Simulation summary

| formula | symmetry | system | functional | partial charge on niobium from Bader analysis [e] | local magnetic moment on Nb [Bohr magnetons] | defect relaxation volume [Å3] | closest Nb-N contact [angstrom] | closest Nb-V contact [angstrom] |
|---|---|---|---|---|---|---|---|---|
| VN (vanadium mononitride) | P-6m2 | Nb substituting for vanadium | r2SCAN meta-GGA | 1.80 | 0 | 5.4 | 2.11 | 2.67 |